DFT results

Within HSE06@PBE, a (110) slab of RbKCl2 (space group #123) (thickness t = 13.1 Å) is found to have a CBM depth below vacuum of 1.08 eV.
The (010) surface of HfZrO4 (space group Pmmn) (7.1 Å film) was studied in BLYP, where its CBM depth below vacuum equals 2.05 eV.
Experiment gives Al2O3 (phase not stated) an electron affinity of 1.92 eV. Within LDA, a (100) slab of theta-aluminum oxide (space group #12) (thickness t = 11.5 Å) is found to have a CBM depth below vacuum of 2.89 eV.
In experiments on the (110) surface of GaP (F-43m), the electron affinity is 3.45 eV (single crystal, (110) face, cleaved surface, approximate preliminary value, photoemission). A (110) slab of GaP (gallium phosphide) (thickness t = 5.8 Å) was studied in PBE, where its CBM depth below vacuum equals 4.99 eV.
The (010) surface of LiCa4GaAs4 (space group Cm) (6.4 Å film) was studied in HSE06@PBE, where its CBM depth below vacuum equals 3.02 eV.
Within PBE0@PBE, a nanosheet of germanane (germanium monohydride) (space group #164) (2 layers thick) is found to have a CBM depth below vacuum of 2.95 eV.
A nanosheet of Ge4TeSe3 was studied in LDA, where its CBM depth below vacuum equals 3.53 eV.
In experiments on NaCl (Fm-3m), the electron affinity is 0.5 eV. A (110) slab of NaCl (sodium chloride) (thickness t = 7.9 Å) was studied in PBEsol, where its CBM depth below vacuum equals 1.94 eV.